With mBJ, we obtain for SrHOCl (#186) an electron effective mass m* of 0.51 m_e.
With r²SCAN+D3(BJ), we obtain for Pb4H6Cl10Si4 (#2) (-2.4% uniaxial strain along [100]) (remark: doubtful) an electron effective mass m* of 1.04 m_e.
With LDA, we obtain for BaIn2B2O7 (#63) an electron effective mass m* of 0.43 m_e.
Calculations on NaBe4As3 (#123) with r²SCAN+SOC yield an electron effective mass m* of 0.41 m_e.
With r²SCAN+rVV10, we obtain for Ti4Te3SeH4I4 (#160) an electron effective mass m* of 0.96 m_e.
With HISS, we obtain for C8H8OS2 (P-1) (+0.5% biaxial strain in the (001) plane) an electron effective mass m* of 3.88 m_e.
Calculations on Cs2Rb2KCuAs2 (R-3m) (on the lattice of Cs2Rb2KCuSb2) with HSE06 yield an electron effective mass m* of 0.18 m_e.
With r²SCAN+D3(BJ), we obtain for NbI5 (#2) (at 2 GPa) an electron effective mass m* of 1.36 m_e.